Compound	Case	Method	Remark	σ_Bader(Rh, bottom) [e/nm²]	Bader charge per area on the Ti (positive = electron loss) [e/nm²]	Electrons lost per unit area by the upper Rh (Bader analysis, negative if gained) [e/nm²]
the fcc Rh(111) / 1 atomic plane of hcp Ti(0001) / fcc Rh(111) junction	listed from the bottom up, matched at 16:13:16 surface cells, strained by up to 1%, each crystal's close-packed rows turned from the last one's by 14° then 14°, the two leads twinned	DFT (r2SCAN)	an idealized interface	-8.6	17.2	-8.6